Calculated properties

Crystal, Space group, System, Functional, Remark, Result
Y3Sc3AsS5, Cm, -, PET-MAD-S 1.6 (machine-learned potential), -, compression modulus 90 GPa
RuCoPbO6, P312, -, r²SCAN, -, unit-cell parameter a 5.038 Å; lattice parameter c 4.914 Å
SrCuF4, I4/mcm, -, PBEsol+SOC, -, maximum site-projected spin moment 0.690 μ_B; maximum magnitude of the site-projected orbital moment 0.040 μ_B
pyrite-type palladium pernitride, -, "substitutional Co impurity at the Pd site, 1 out of 16", MACE-MPA-0 (machine-learned potential), -, substitution energy 0.03 eV
Sc8P3S4, C2/m, -, MS-B86bl, -, mean density of states in a window of roughly ±0.4 eV centred on EF 0.388 states/eV per atom
VCoNi, Imm2, -, r²SCAN, -, atomic volume 11.1 A^3/atom
Li3Tl2Br5, C2/m, "(010) surface, 4.2 Å thin film", HSE, -, calculated minimum direct band gap 4.952 eV
Ba3Ru2O8, R-3m, -, CHGNet 0.3.0 (machine-learned potential), -, arithmetic mean of the Voigt and Reuss shear moduli 12.53 GPa; Hill Young's modulus EH 34.71 GPa; elastic constant C11 56.11 GPa; elastic constant C12 40.67 GPa; elastic constant C13 41.84 GPa; elastic constant C33 112.1 GPa
Li2AgPSe4, I-42m, -, r²SCAN+D4, -, calculated Eg 1.66 eV
La3ZnO, Imma, "neutral La vacancy (13-fold site), 30-atom cell, from the pure elements", DFT-LDA, doubtful: it includes the strain energy of another functional's geometry, formation energy 1.80 eV
Ca4MgTe5, R-3m, "(11-20) surface, 4.4 Å thin film", HSEsol, -, CBM depth below vacuum 2.47 eV
SC16 gallium arsenide, -, "substitutional Ir impurity at the Ga site, 1 out of 16", GGA-PBEsol, -, substitution energy 1.22 eV